Simulation summary

With r2SCANh, we obtain for Ge₆SnSi (Pm) a computed band gap Eg of 0.19 eV.
Calculations on Si5GeN8 (Pm) with r2SCAN meta-GGA (remark: doubtful: it includes the strain energy of another functional's geometry) yield a formation enthalpy of -1.12 eV per atom.
Calculations on GaAl₃In₈P₁₂ (P1) with PET-OMAD-S (machine-learned potential) yield a volume of 23.6 Å³ per atom.
Calculations on the TiCuO₂(112̄0) surface (R3̄m) (5.8 Å thin film) with DFT (PBEsol) yield a surface energy of 1.22 J/m².
With SevenNet-0 (machine-learned potential), we obtain for the Al₂NP(112̄0) surface (P3m1) (3.5 Å thin film) a surface energy of 0.52 J/m².
Calculations on SnSiS₃ (R3c) with DFT (PBE) yield a computed band gap Eg of 0.81 eV.
With DFT (PBEsol), we obtain for a film, in (110) orientation, of CaTe (roughly 9 Å in thickness, outermost Ca sites occupied by Cd) an ionization potential (IP) of 5.37 eV.
Calculations on Nb_Sn in ilmenite-type SnMnO₃ (1-in-8 replacement) with r2SCAN meta-GGA yield a unit-cell parameter a of 5.373 Å, a c of 14.41 Å, an average bond length at the dopant site (6 nearest neighbors) of 2.062 Å and a relative variation of the volume per atom of -0.062 %.